Relaxed structures from a DFT study of interstitial H near the interface of GeO2 on Ge(111)

They can include metastable forms and reference structures, such as a clean host or a free molecule. Learned potentials proposed many of the starting structures, and made any amorphous part.

A periodic cell (Ge119H5O64, charge -1), relaxed in HSE06:
188
Lattice="12.0419 0 0 -2.007 10.4286 0 0.332 0.7601 27.855" pbc="T T T"
Ge 4.217 0.208 0.81
Ge 6.205 3.689 0.802
Ge 2.112 3.611 0.937
Ge 4.129 7.224 0.857
Ge 11.935 0.315 0.975
Ge 0.013 7.159 0.964
Ge 10.1 3.757 1.135
Ge 8.146 0.253 1.171
Ge 8.191 7.279 1.196
Ge 0.039 9.571 1.463
Ge 4.178 2.535 1.637
Ge 2.113 6.013 1.576
Ge 6.116 6.036 1.62
Ge 0.077 2.593 1.83
Ge 4.107 9.474 1.79
Ge 8.102 2.587 1.869
Ge 10.127 6.046 1.974
Ge 8.096 9.544 2.025
Ge 0.103 9.58 4.012
Ge 4.156 2.577 4.124
Ge 2.106 6.037 4.064
Ge 6.128 6.055 4.123
Ge 4.123 9.54 4.22
Ge 0.11 2.607 4.261
Ge 8.115 2.627 4.295
Ge 10.147 6.068 4.384
Ge 8.13 9.563 4.409
Ge 4.107 4.905 4.948
Ge 2.075 8.36 4.889
Ge 2.13 1.433 4.971
Ge 6.117 1.431 5.041
Ge 6.096 8.353 5.049
Ge 10.19 8.434 5.047
Ge 10.131 1.481 5.096
Ge 0.144 4.917 5.08
Ge 8.087 4.94 5.106
Ge 2.097 8.38 7.347
Ge 2.157 1.43 7.442
Ge 4.111 4.94 7.424
Ge 6.097 1.437 7.478
Ge 10.134 1.492 7.526
Ge 0.14 4.924 7.533
Ge 6.107 8.405 7.492
Ge 10.181 8.458 7.489
Ge 8.093 4.953 7.556
Ge 2.112 10.642 8.246
Ge 8.121 0.312 8.293
Ge 0.11 0.353 8.313
Ge 2.152 3.748 8.317
Ge 6.062 3.759 8.309
Ge 10.126 3.808 8.327
Ge 0.12 7.267 8.272
Ge 4.081 7.252 8.262
Ge 8.146 7.308 8.285
Ge 4.149 0.668 10.632
Ge 4.11 7.338 10.724
Ge 0.096 7.408 10.701
Ge 8.182 7.403 10.731
Ge 8.118 0.341 10.75
Ge 0.126 0.419 10.776
Ge 2.098 3.907 10.787
Ge 6.117 3.89 10.759
Ge 10.114 3.857 10.78
Ge 4.02 9.682 11.446
Ge 0.213 9.755 11.393
Ge 8.077 2.67 11.542
Ge 6.18 6.24 11.487
Ge 10.162 6.202 11.519
Ge 2.049 6.254 11.541
Ge 0.099 2.743 11.595
Ge 8.146 9.696 11.621
Ge 4.109 3.295 12.03
H 4.125 2.015 12.932
Ge 0.174 9.692 13.818
Ge 6.154 6.159 13.933
Ge 4.117 9.672 13.902
Ge 8.014 2.707 13.985
Ge 4.128 4.777 14.034
Ge 2.127 6.188 14.002
Ge 10.146 6.194 13.958
Ge 0.122 2.768 14.058
Ge 8.139 9.667 14.117
Ge 10.076 1.642 14.717
Ge 8.149 5.019 14.731
Ge 10.244 8.525 14.683
Ge 2.13 8.552 14.719
Ge 6.091 8.456 14.8
Ge 0.095 5.11 14.852
Ge 1.962 1.417 15.01
Ge 6.138 1.412 15.07
Ge 4.038 2.83 15.523
H 8.255 5.036 16.25
O 9.871 2.062 16.443
O 10.642 8.486 16.446
O 6.793 0.537 16.522
O 1.095 0.947 16.514
O 2.055 8.922 16.487
O 6.252 8.287 16.587
O 3.894 3.672 17.096
Ge 0.219 5.423 17.302
O 3.877 6.918 17.31
Ge -1.395 9.945 17.388
O 6.303 5.614 17.625
O 6.673 2.934 17.683
Ge 5.551 7.178 17.721
Ge 2.441 7.813 17.769
O 1.11 4 17.855
O 8.98 10.212 17.852
Ge 10.163 1.312 17.967
O 10.677 5.604 18.037
O 1.112 6.751 18.014
Ge 7.031 1.275 18.07
Ge 2.712 3.61 18.363
O 8.615 1.054 18.729
Ge 6.795 4.334 18.686
O 2.794 1.948 18.823
O -0.349 9.765 18.776
O 11.139 2.42 18.884
O 8.458 4.443 19.151
O 8.6 7.272 19.217
O 5.891 0.785 19.274
Ge 9.54 5.792 19.322
O 5.794 7.761 19.349
O 2.811 8.538 19.29
O 3.206 4.683 19.658
Ge 2.189 0.658 19.794
O 5.946 4.122 20.188
Ge 7.31 7.884 20.222
Ge 3.091 9.986 20.185
Ge 11.64 2.343 20.542
O 7.531 9.58 20.465
O 1.553 10.585 20.733
O 0.865 1.172 20.789
Ge 4.395 4.441 20.895
O 10.143 5.774 20.939
O 0.222 3.885 21.035
O 10.222 1.851 21.426
O 4.047 9.627 21.581
O 0.64 6.587 21.735
O 7.191 6.935 21.698
Ge 7.752 10.643 21.811
O 3.962 3.09 21.908
Ge -0.517 5.256 21.852
O 4.533 5.86 21.886
O 0.153 9.377 22.643
O 9.153 9.972 22.61
Ge 5.883 6.517 22.775
O 6.314 10.704 22.776
Ge 0.87 7.809 22.94
Ge 3.954 8.988 23.192
H 11.124 4.907 23.263
O 2.55 7.961 23.301
O 2.073 1.714 23.451
Ge 3.381 2.859 23.52
O 5.299 7.948 23.569
H 6.533 10.965 23.68
O 6.397 5.345 24.001
Ge 0.038 10.488 23.986
O 2.772 4.349 24.195
O -0.071 7.325 24.331
Ge 9.15 9.756 24.314
O 4.017 10.206 24.447
O 8.725 8.098 24.526
O 4.65 2.274 24.573
O -1.356 10.195 24.96
O 7.974 10.849 24.992
O 1.317 10.21 25.137
Ge 2.799 11.111 25.3
O 9.969 3.099 25.727
Ge 6.192 5.426 25.747
Ge 2.94 4.996 25.801
O 9.253 5.763 25.853
O 2.175 6.553 25.929
Ge 0.448 6.708 25.852
O -0.117 5.067 25.978
Ge 8.486 7.302 26.035
O 4.541 5.461 26.233
O 6.79 6.981 26.272
Ge 10.121 1.484 26.364
Ge 10.339 4.587 26.577
O 6.861 4.253 26.873
O 5.158 0.881 26.972
O 2.393 3.915 27.044
O -0.099 7.779 27.087
O 11.665 1.349 27.161
H 4.454 8.135 27.193
O 8.7 1.043 27.259
O 8.932 8.362 27.323

A periodic cell (Ge119H5O64, charge -1), relaxed in HSE06:
188
Lattice="12.0419 0 0 -2.007 10.4286 0 0.332 0.7601 27.855" pbc="T T T"
Ge 4.207 0.221 0.792
Ge 6.195 3.694 0.769
Ge 4.119 7.232 0.839
Ge 2.106 3.624 0.939
Ge 11.938 0.311 0.977
Ge 0.003 7.168 0.952
Ge 10.104 3.752 1.123
Ge 8.147 0.257 1.166
Ge 8.18 7.279 1.19
Ge 0.039 9.574 1.464
Ge 4.173 2.544 1.626
Ge 2.104 6.031 1.575
Ge 6.103 6.038 1.598
Ge 0.076 2.59 1.827
Ge 8.093 2.595 1.847
Ge 4.099 9.482 1.769
Ge 10.12 6.045 1.949
Ge 8.094 9.544 2.023
Ge 0.095 9.582 4.012
Ge 4.149 2.585 4.112
Ge 2.098 6.058 4.069
Ge 6.12 6.058 4.099
Ge 4.116 9.543 4.202
Ge 0.104 2.607 4.255
Ge 8.108 2.633 4.275
Ge 10.141 6.074 4.353
Ge 8.127 9.563 4.406
Ge 4.101 4.914 4.931
Ge 2.068 8.385 4.912
Ge 2.127 1.435 4.964
Ge 6.111 1.432 5.022
Ge 6.089 8.354 5.032
Ge 10.185 8.43 5.049
Ge 10.121 1.484 5.083
Ge 0.131 4.924 5.051
Ge 8.086 4.949 5.073
Ge 2.119 1.46 7.437
Ge 4.104 4.94 7.401
Ge 2.089 8.403 7.384
Ge 6.126 1.465 7.461
Ge 10.126 1.499 7.512
Ge 0.115 4.94 7.492
Ge 8.106 4.97 7.514
Ge 6.101 8.399 7.476
Ge 10.167 8.447 7.495
Ge 4.118 0.287 8.22
Ge 0.092 0.342 8.303
Ge 8.124 0.3 8.285
Ge 2.116 3.78 8.278
Ge 6.089 3.789 8.264
Ge 10.118 3.813 8.317
Ge 4.079 7.249 8.252
Ge 0.109 7.261 8.283
Ge 8.128 7.302 8.296
Ge 4.146 0.305 10.653
Ge 8.139 0.329 10.739
Ge 2.107 3.832 10.736
Ge 6.105 3.823 10.704
Ge 0.117 7.279 10.721
Ge 4.104 7.262 10.707
Ge 12.129 0.381 10.76
Ge 10.11 3.83 10.771
Ge 8.118 7.324 10.751
Ge 4.104 2.618 11.446
Ge 0.107 9.624 11.434
Ge 8.072 2.648 11.546
Ge 6.109 6.13 11.544
Ge 10.124 6.166 11.534
Ge 4.124 9.579 11.518
Ge 0.094 2.71 11.59
Ge 2.104 6.146 11.597
Ge 8.128 9.632 11.638
H 4.124 2.531 12.994
Ge 0.15 9.658 13.839
Ge 8.008 2.681 13.992
Ge 6.012 6.038 13.99
Ge 10.095 6.17 13.969
Ge 4.134 9.607 13.965
Ge 0.12 2.778 14.052
Ge 2.211 6.096 14.059
Ge 8.127 9.66 14.136
Ge 10.084 1.642 14.715
Ge 8.095 5.003 14.728
Ge 2.104 8.494 14.704
Ge 10.221 8.504 14.699
Ge 0.08 5.143 14.802
Ge 6.123 8.368 14.784
Ge 1.967 1.414 14.944
Ge 6.136 1.374 15.043
Ge 4.113 5.205 15.353
Ge 4.042 2.73 15.506
H 8.219 4.995 16.248
O 9.938 2.093 16.438
O 6.811 0.56 16.521
O 1.154 0.965 16.485
O 10.648 8.503 16.459
O 2.021 8.948 16.459
O 6.31 8.245 16.574
Ge 0.268 5.516 17.23
O 3.884 2.694 17.325
O 1.425 4.183 17.416
Ge -1.35 9.983 17.375
O 3.881 7.115 17.499
O 6.763 2.997 17.679
O 6.26 5.629 17.725
Ge 5.585 7.235 17.783
Ge 2.382 7.936 17.83
O 9.039 10.265 17.869
Ge 10.21 1.362 17.98
O 1.068 6.842 18.044
Ge 7.064 1.325 18.053
O 10.767 5.522 18.073
Ge 2.723 3.504 18.331
O 8.65 1.079 18.704
Ge 6.861 4.358 18.74
O -0.252 9.835 18.734
O 11.166 2.469 18.921
O 8.523 4.487 19.18
O 5.943 0.837 19.274
O 1.971 2.299 19.305
Ge 9.636 5.807 19.347
O 8.72 7.308 19.251
O 5.888 7.832 19.386
O 2.597 8.691 19.368
O 3.422 4.672 19.452
Ge 2.05 0.676 19.901
Ge 7.415 7.927 20.238
Ge 3.044 10.129 20.201
O 6.052 4.089 20.258
O 7.574 9.632 20.452
Ge 11.685 2.29 20.578
O 1.562 10.898 20.697
Ge 4.456 4.468 20.831
O 0.634 0.873 20.903
O 10.249 5.774 20.959
O 0.297 3.808 21.122
O 10.212 1.896 21.452
O 3.955 9.745 21.617
O 7.268 6.953 21.699
O 4.574 5.921 21.785
O 0.748 6.512 21.777
Ge 7.748 10.686 21.813
O 3.947 3.176 21.877
Ge -0.444 5.203 21.889
O 0.265 9.363 22.563
O 9.092 9.916 22.616
Ge 5.91 6.549 22.719
O 6.291 10.737 22.759
Ge 0.944 7.785 22.929
Ge 3.977 9.025 23.191
H 11.166 4.898 23.302
O 2.614 7.943 23.337
O 2.101 1.707 23.361
Ge 3.38 2.882 23.476
O 5.349 8 23.496
H 6.5 10.97 23.672
Ge 0.068 10.482 23.899
O 6.363 5.365 23.965
O 2.737 4.34 24.196
O -0.045 7.38 24.316
Ge 9.162 9.731 24.31
O 4.655 2.291 24.523
O 8.791 8.062 24.539
O 4.045 10.21 24.482
O -1.323 10.202 24.881
O 7.985 10.805 25.015
O 1.329 10.226 25.08
Ge 4.807 0.708 25.27
O 10.002 3.079 25.719
Ge 6.171 5.437 25.71
Ge 2.921 4.999 25.793
Ge 0.442 6.737 25.836
O -0.134 5.098 25.944
O 9.207 5.725 25.891
O 2.164 6.56 25.94
Ge 8.479 7.286 26.038
O 4.525 5.467 26.214
O 6.774 6.988 26.244
Ge 10.139 1.465 26.361
Ge 10.347 4.575 26.565
O 6.831 4.257 26.842
O 5.121 0.928 26.95
O 2.374 3.931 27.049
O -0.109 7.8 27.077
O 11.684 1.319 27.158
H 4.436 8.14 27.175
O 8.71 1.053 27.258
O 8.916 8.358 27.321

A periodic cell (Ge119H4O64), relaxed in r2SCAN:
187
Lattice="12.0419 0 0 -2.007 10.4286 0 0.332 0.7601 27.855" pbc="T T T"
Ge 4.222 0.272 0.79
Ge 6.208 3.752 0.805
Ge 4.123 7.299 0.843
Ge 0.008 7.233 0.934
Ge 11.935 0.395 0.964
Ge 2.107 3.688 0.958
Ge 10.089 3.826 1.14
Ge 8.145 0.317 1.168
Ge 8.183 7.362 1.156
Ge 0.039 9.643 1.44
Ge 4.176 2.601 1.627
Ge 2.106 6.108 1.582
Ge 6.115 6.112 1.587
Ge 0.07 2.666 1.835
Ge 4.103 9.543 1.788
Ge 8.097 2.649 1.872
Ge 10.117 6.128 1.927
Ge 8.1 9.617 2.01
Ge 0.101 9.661 4.003
Ge 4.154 2.656 4.117
Ge 6.129 6.136 4.093
Ge 2.1 6.156 4.087
Ge 4.124 9.616 4.221
Ge 0.108 2.688 4.266
Ge 8.112 2.695 4.299
Ge 10.141 6.159 4.33
Ge 8.135 9.638 4.394
Ge 4.105 4.996 4.92
Ge 2.131 1.506 4.97
Ge 6.106 1.5 5.044
Ge 0.125 5.013 5.043
Ge 6.102 8.428 5.036
Ge 2.07 8.491 4.957
Ge 10.19 8.51 5.037
Ge 10.131 1.553 5.096
Ge 8.098 5.024 5.059
Ge 2.126 1.541 7.449
Ge 4.104 5.031 7.388
Ge 6.125 1.545 7.487
Ge 10.14 1.569 7.526
Ge 0.111 5.039 7.483
Ge 8.126 5.051 7.499
Ge 2.093 8.548 7.458
Ge 6.114 8.477 7.48
Ge 10.177 8.537 7.482
Ge 2.107 3.866 8.238
Ge 6.101 3.88 8.225
Ge 0.105 0.417 8.322
Ge 8.132 0.376 8.294
Ge 10.129 3.888 8.319
Ge 4.083 7.339 8.252
Ge 0.109 7.36 8.283
Ge 8.15 7.379 8.281
Ge 4.116 0.452 8.369
Ge 6.12 3.937 10.647
Ge 8.151 0.399 10.748
Ge 2.099 3.937 10.681
Ge 0.096 7.415 10.714
Ge 4.095 7.361 10.708
Ge 8.171 7.415 10.731
Ge 0.1 0.455 10.785
Ge 10.126 3.891 10.777
Ge 4.146 0.572 10.874
Ge 8.064 2.722 11.528
Ge 2.054 6.238 11.522
Ge 6.161 6.241 11.466
Ge 0.123 9.738 11.507
Ge 4.12 9.682 11.535
Ge 0.117 2.775 11.596
Ge 10.147 6.223 11.55
Ge 8.142 9.692 11.647
Ge 4.112 3.019 11.701
Ge 4.124 4.393 13.931
Ge 6.092 5.959 13.892
Ge 0.153 9.542 13.91
Ge 8.009 2.625 13.977
Ge 2.164 5.971 13.963
Ge 10.136 6.101 13.991
Ge 4.122 9.558 13.967
Ge 0.112 2.66 14.066
Ge 8.111 9.548 14.143
Ge 10.051 1.526 14.732
Ge 8.131 4.92 14.739
Ge 2.152 8.366 14.719
Ge 6.065 8.277 14.803
Ge 10.21 8.407 14.759
Ge 0.09 4.994 14.867
Ge 1.933 1.288 15.064
Ge 6.18 1.294 15.115
Ge 4.046 2.622 15.582
H 8.184 4.975 16.259
O 1.021 0.866 16.549
O 9.824 1.975 16.45
O 10.638 8.377 16.518
O 2.051 8.798 16.476
O 4.89 10.874 16.546
O 6.284 8.151 16.579
O 3.904 3.651 17.04
Ge 0.221 5.337 17.318
O 3.88 6.832 17.32
Ge -1.425 9.853 17.448
O 6.675 2.867 17.699
O 6.294 5.528 17.692
O 1.135 3.909 17.838
Ge 5.552 7.1 17.761
Ge 2.437 7.717 17.796
O 8.932 10.104 17.863
Ge 10.163 1.237 17.984
O 10.658 5.484 18.02
Ge 7.061 1.212 18.1
O 1.093 6.668 18.059
Ge 2.75 3.557 18.348
Ge 6.802 4.246 18.747
O 8.633 1.018 18.805
O 2.867 1.875 18.765
O 11.202 2.348 18.826
O -0.355 9.711 18.824
O 5.865 0.714 19.241
O 8.473 4.346 19.206
O 8.566 7.191 19.159
Ge 9.534 5.728 19.322
O 2.793 8.453 19.315
O 5.789 7.779 19.355
O 3.247 4.661 19.617
Ge 2.223 0.635 19.798
Ge 7.329 7.849 20.215
Ge 3.1 9.915 20.189
O 5.951 4.007 20.251
Ge 11.674 2.345 20.504
O 7.652 9.533 20.453
O 0.93 1.212 20.802
O 1.574 10.542 20.751
O 0.229 3.922 20.93
Ge 4.387 4.401 20.91
O 10.147 5.808 20.936
O 10.243 1.85 21.375
O 4.094 9.568 21.563
O 0.657 6.608 21.707
O 7.199 6.899 21.693
Ge -0.494 5.264 21.821
Ge 7.819 10.628 21.79
O 3.855 3.067 21.904
O 4.527 5.844 21.874
O 9.245 10.044 22.623
O 0.148 9.401 22.655
O 6.356 10.638 22.728
Ge 5.878 6.503 22.774
Ge 0.866 7.822 22.932
H 11.178 4.873 23.229
Ge 3.962 8.978 23.196
O 2.549 7.958 23.316
O 2.014 1.721 23.53
Ge 3.332 2.864 23.547
O 5.296 7.924 23.597
H 6.532 10.974 23.62
O 6.395 5.33 24.004
Ge 0.027 10.478 24.032
O 2.753 4.382 24.203
O -0.091 7.313 24.31
Ge 9.152 9.794 24.327
O 4.035 10.233 24.422
O 8.635 8.15 24.486
O 4.635 2.294 24.576
O -1.348 10.136 25.032
O 7.987 10.928 24.968
O 1.33 10.198 25.169
Ge 4.814 0.693 25.292
O 9.926 3.165 25.723
Ge 6.188 5.443 25.75
Ge 2.931 5.029 25.814
O 9.279 5.844 25.827
Ge 0.444 6.74 25.848
O 2.179 6.6 25.942
O -0.106 5.092 26.011
Ge 8.459 7.36 26.013
O 4.54 5.468 26.268
O 6.77 7.007 26.284
Ge 10.113 1.547 26.356
Ge 10.323 4.644 26.582
O 6.892 4.283 26.881
O 5.202 0.906 26.964
O 11.671 1.448 27.148
O 2.373 3.958 27.071
O -0.11 7.849 27.056
H 4.436 8.216 27.181
O 8.695 1.072 27.251
O 8.901 8.465 27.278

A periodic cell (Ge238H9O128, charge +1), relaxed in HSE06:
375
Lattice="10.0349 10.4286 0 -14.0489 10.4286 0 0.332 0.7601 27.855" pbc="T T T"
Ge -9.854 10.628 0.808
Ge 2.196 10.623 0.797
Ge -7.862 14.102 0.833
Ge 4.179 14.106 0.825
Ge -7.936 7.213 0.876
Ge 4.106 7.209 0.879
Ge 0.09 14.043 0.944
Ge -0.127 0.286 0.992
Ge 2.094 3.616 0.954
Ge -0.009 7.145 0.995
Ge -2.134 10.717 0.999
Ge -2.019 17.571 0.99
Ge -1.941 3.743 1.138
Ge -3.952 14.172 1.139
Ge -3.866 7.261 1.227
Ge -5.913 10.656 1.192
Ge 6.131 10.655 1.178
Ge -5.875 17.69 1.223
Ge -12.015 9.549 1.494
Ge 0.031 9.551 1.49
Ge -5.94 6.024 1.627
Ge 2.099 6.014 1.612
Ge -9.889 12.947 1.644
Ge 2.155 12.944 1.634
Ge 0.092 16.441 1.601
Ge -7.946 16.45 1.631
Ge 0.075 2.566 1.835
Ge -7.952 9.463 1.805
Ge 4.094 9.461 1.802
Ge -1.931 12.999 1.833
Ge -5.945 12.996 1.873
Ge 6.096 12.996 1.862
Ge -1.926 6.023 1.996
Ge -3.936 16.452 1.995
Ge -3.952 9.52 2.067
Ge 8.088 9.521 2.061
Ge -5.937 6.015 4.125
Ge 2.087 6.02 4.105
Ge -11.968 9.528 4.063
Ge 0.078 9.53 4.061
Ge -9.92 12.964 4.134
Ge 2.123 12.962 4.125
Ge -7.943 16.442 4.129
Ge 0.078 16.444 4.094
Ge -7.943 9.501 4.248
Ge 4.101 9.501 4.245
Ge 0.096 2.558 4.269
Ge -5.948 13.011 4.304
Ge -1.912 12.988 4.268
Ge 6.094 13.01 4.296
Ge -1.915 6.018 4.402
Ge 8.112 9.511 4.449
Ge -3.925 16.447 4.401
Ge -3.926 9.51 4.454
Ge 4.094 4.866 4.949
Ge 2.086 15.292 4.941
Ge -9.98 8.334 4.959
Ge 2.064 8.341 4.968
Ge -11.93 11.817 4.997
Ge 0.113 11.818 4.994
Ge 4.096 11.825 5.047
Ge -3.974 4.896 5.103
Ge 0.135 4.872 5.074
Ge -5.962 8.301 5.073
Ge 6.08 8.3 5.074
Ge -1.868 8.367 5.108
Ge -7.947 11.825 5.054
Ge -3.928 11.866 5.106
Ge 8.113 11.865 5.103
Ge -5.982 15.326 5.11
Ge -1.875 15.302 5.071
Ge -3.883 18.795 5.108
Ge 4.088 4.865 7.417
Ge -9.969 8.329 7.443
Ge 2.079 15.293 7.41
Ge -3.97 4.897 7.548
Ge 0.127 4.866 7.515
Ge -5.961 8.318 7.521
Ge 2.076 8.342 7.457
Ge 6.081 8.319 7.525
Ge -11.938 11.822 7.476
Ge -7.94 11.837 7.501
Ge 0.102 11.825 7.472
Ge 4.103 11.84 7.492
Ge -3.932 11.863 7.533
Ge 8.114 11.863 7.53
Ge -1.885 15.295 7.513
Ge -1.896 8.356 7.569
Ge -5.979 15.325 7.557
Ge -3.912 18.784 7.569
Ge 0.086 0.267 8.315
Ge 2.132 3.712 8.335
Ge -1.924 3.765 8.294
Ge -7.973 7.153 8.298
Ge 0.112 7.17 8.346
Ge 4.069 7.155 8.303
Ge -9.933 10.65 8.259
Ge -5.931 10.658 8.286
Ge -1.923 10.697 8.313
Ge 2.109 10.67 8.273
Ge 6.113 10.661 8.279
Ge 0.121 14.141 8.329
Ge -7.995 14.158 8.333
Ge -3.933 14.192 8.301
Ge 4.048 14.157 8.322
Ge -1.906 17.599 8.336
Ge -3.942 7.211 8.375
Ge -5.958 17.636 8.391
Ge -1.934 3.779 10.727
Ge -9.908 10.632 10.697
Ge -5.918 10.66 10.731
Ge 2.132 10.684 10.719
Ge 6.131 10.674 10.721
Ge -3.944 14.203 10.736
Ge 2.152 3.714 10.814
Ge -7.961 7.137 10.765
Ge 0.114 7.154 10.797
Ge 4.08 7.156 10.775
Ge -1.932 10.71 10.758
Ge 10.119 10.706 10.762
Ge -8.022 14.139 10.796
Ge 0.129 14.159 10.805
Ge 4.028 14.156 10.78
Ge -1.91 17.585 10.781
Ge -3.966 7.208 10.853
Ge -5.982 17.63 10.879
Ge -11.934 9.509 11.432
Ge 0.111 9.522 11.412
Ge -5.965 13.009 11.441
Ge 6.08 13.019 11.435
Ge 0.081 2.631 11.512
Ge -7.907 9.461 11.507
Ge 4.136 9.489 11.491
Ge -1.928 13.059 11.524
Ge -1.928 6.071 11.626
Ge -3.921 9.546 11.646
Ge 8.12 9.553 11.644
Ge -3.94 16.496 11.637
Ge -5.984 6.013 11.701
Ge 2.12 6.027 11.731
Ge -9.953 12.874 11.678
Ge 2.085 12.942 11.711
Ge -8.018 16.433 11.725
Ge 0.086 16.467 11.708
Ge -11.927 9.511 13.828
Ge 0.056 9.57 13.8
Ge -5.965 13.054 13.844
Ge 6.072 13.068 13.836
Ge 0.079 2.693 13.941
Ge -7.863 9.443 13.94
Ge 4.177 9.493 13.918
Ge -1.951 13.127 13.954
Ge -1.985 6.069 14.083
Ge -3.923 9.569 14.131
Ge 8.163 9.624 14.127
Ge -3.981 16.508 14.097
Ge -6.027 5.958 14.209
Ge 1.958 6.192 14.246
Ge -9.955 12.753 14.188
Ge 2.062 12.885 14.234
Ge 0.026 16.52 14.212
H -9.913 14.31 14.346
Ge -7.966 16.466 14.257
Ge 2.071 8.604 14.726
Ge -12.144 11.747 14.749
Ge -0.104 11.782 14.746
Ge 4.23 11.765 14.742
Ge -3.968 11.981 14.676
Ge 8.08 12.024 14.674
Ge -3.955 4.852 14.82
Ge -1.846 8.424 14.756
Ge -9.929 8.51 14.8
Ge -7.776 11.716 14.751
Ge -3.841 18.863 14.777
Ge -5.885 8.311 14.898
Ge 6.19 8.399 14.872
Ge -5.934 15.262 14.852
Ge -0.022 4.929 14.97
Ge 1.939 15.188 15.048
Ge -2.009 15.372 14.962
Ge 3.935 5.514 15.592
H -3.789 4.679 16.325
O 4.876 11.232 16.325
O -2.069 2.19 16.354
O -7.183 11.208 16.355
O -12.756 11.517 16.414
O -0.739 11.506 16.401
O -4.129 12.566 16.355
H -5.766 15.085 16.355
O -1.393 8.597 16.488
O -9.924 9.065 16.514
O 2.185 9.061 16.482
O -3.434 19.051 16.516
O 3.629 4.2 16.731
O -5.641 8.309 16.678
O 6.388 8.335 16.675
O 1.726 14.734 16.76
O 4.012 6.984 17.112
O 1.352 6.591 17.318
O -8.07 7.167 17.333
Ge -1.3 10.122 17.32
Ge -3.293 20.573 17.346
Ge 0.187 5.265 17.415
Ge -1.789 15.724 17.401
O -0.75 17.121 17.43
O -5.771 5.632 17.692
Ge 2.464 7.834 17.669
O -7.793 15.984 17.657
Ge 5.694 7.197 17.775
Ge -6.412 7.25 17.83
Ge -9.603 7.887 17.77
O -2.93 10.439 17.869
O 9.136 10.496 17.909
Ge -3.875 11.904 17.931
Ge 8.182 11.954 17.935
Ge -7.061 11.683 18.01
Ge 4.999 11.727 17.975
O 4.324 13.327 18.026
O -7.756 13.281 18.079
Ge 0.919 14.289 18.221
O -0.807 14.482 18.176
Ge 2.883 3.853 18.275
O 1.165 4.066 18.256
O -3.188 16.259 18.306
O -1.11 5.909 18.385
O 1.218 12.598 18.531
O -12.174 10.001 18.643
O -0.131 9.984 18.604
O -5.442 11.631 18.637
O 6.612 11.65 18.613
O -10.857 12.607 18.578
O -1 2.74 18.842
O -2.98 13.105 18.812
Ge -7.233 14.761 18.796
Ge 4.819 14.811 18.772
O -3.483 4.45 18.852
O -7.969 10.522 18.897
O 4.099 10.557 18.863
O -5.508 14.823 18.888
O -3.452 7.243 19.319
O 2.646 8.29 19.315
O -5.547 17.604 19.272
Ge -2.498 5.78 19.415
O 5.769 7.726 19.416
O -9.597 8.388 19.428
Ge -4.523 16.18 19.394
O 3.57 4.88 19.514
O -6.216 7.785 19.468
Ge 0.468 11.361 19.509
O 1.553 15.263 19.532
Ge -11.601 11.371 19.57
Ge -8.949 9.845 20.144
Ge 3.144 9.805 20.075
Ge 7.298 7.92 20.298
Ge -4.691 7.961 20.32
Ge -0.292 2.535 20.429
O 7.568 9.624 20.363
O -4.407 9.666 20.389
Ge -2.257 12.955 20.395
O 4.195 14.818 20.399
O -7.87 14.851 20.413
O 1.094 1.494 20.491
O 1.75 10.743 20.51
O -0.857 11.931 20.465
O -10.295 10.854 20.59
Ge -9.526 15.039 20.947
Ge 2.541 15.015 20.937
O -1.739 14.481 21.021
O 0.254 4.025 21.113
O -2.101 5.55 21.078
O -4.095 16.028 21.058
O -3.572 12.317 21.342
O 8.408 12.285 21.32
O 4.059 9.51 21.507
O -8.006 9.571 21.563
O 0.412 6.742 21.712
Ge -4.165 10.734 21.735
Ge 7.835 10.695 21.708
O -1.57 17.158 21.707
O -6.863 17.546 21.841
Ge -0.604 5.311 21.944
O -4.811 7.138 21.859
O -10.088 13.676 21.871
O 2 13.657 21.888
Ge -2.593 15.731 21.904
O 2.556 16.43 21.936
O 4.527 6.016 21.955
O 0.201 9.529 22.593
O 9.149 9.931 22.565
O -2.861 9.964 22.599
O 6.358 10.838 22.605
O -5.65 10.892 22.615
O -1.79 19.939 22.587
Ge -6.146 6.641 22.866
Ge 5.868 6.642 22.884
Ge 0.788 7.918 22.927
Ge -1.205 18.328 22.929
Ge -8.156 9.011 23.207
Ge 3.881 9.022 23.175
O -9.548 7.966 23.286
O 2.485 7.985 23.261
H -2.886 15.357 23.334
H -0.896 4.978 23.383
O -11.97 12.247 23.37
O 0.081 12.261 23.378
H -5.479 11.136 23.534
H 6.534 11.12 23.512
Ge -10.668 13.395 23.489
Ge 1.387 13.407 23.496
O -6.791 8.039 23.673
O 5.234 8.048 23.681
Ge -12.016 10.603 23.939
Ge 0.025 10.619 23.949
O -5.655 5.423 24.051
O -7.682 15.85 24.058
O 2.766 4.437 24.197
O 0.763 14.882 24.188
Ge -2.894 9.793 24.31
O 3.936 10.344 24.315
O -2.122 17.881 24.348
Ge -4.918 20.212 24.281
O -0.112 7.47 24.355
O -8.095 10.304 24.38
O -3.278 8.131 24.569
O -9.417 12.799 24.561
O 2.616 12.822 24.601
O -5.315 18.556 24.559
O -1.368 10.315 24.919
O -3.386 20.721 24.886
O -4.088 10.874 24.977
O 7.957 10.885 24.95
O -10.777 10.328 25.134
O 1.275 10.33 25.131
Ge -9.28 11.201 25.285
Ge 2.768 11.207 25.279
O -2.069 3.099 25.76
Ge 2.914 5.058 25.816
Ge -5.871 5.477 25.795
Ge 0.419 6.772 25.841
O -4.09 13.528 25.762
Ge 0.913 15.496 25.81
Ge -7.883 15.897 25.805
Ge -1.596 17.194 25.841
O -0.152 5.127 25.915
O -2.837 5.763 25.903
O 2.146 6.616 25.925
O -2.166 15.549 25.92
O -4.848 16.195 25.896
O 0.13 17.045 25.938
Ge -3.555 7.329 26.069
Ge -5.572 17.758 26.065
O 4.512 5.504 26.291
O -5.253 7.024 26.323
O 2.508 15.957 26.276
O -7.27 17.449 26.325
Ge -3.942 11.903 26.376
Ge 8.109 11.898 26.362
Ge -1.701 4.605 26.576
Ge -3.718 15.034 26.576
O -7.223 14.695 26.904
O 4.812 14.698 26.896
O 3.148 11.312 26.96
O -8.92 11.35 26.967
O 0.349 14.405 27.042
O 2.341 3.978 27.052
O -0.132 7.783 27.124
O -2.151 18.21 27.12
O -0.39 1.296 27.175
H -7.618 8.127 27.214
H 4.421 8.116 27.217
O -2.405 11.739 27.188
O -5.351 11.437 27.282
O 6.7 11.43 27.269
O -3.101 8.37 27.37
O -5.117 18.8 27.365
